Calculated properties

crystal	space group	system	functional	remark	transition level above valence band (0/-1) [eV]
Ga3AlP4	P-43m	Ge on P's site, an ordered alloy	G0W0@r2SCAN + r2SCAN relaxation energies	not converged with the cell's size; not checked against measurements	0.56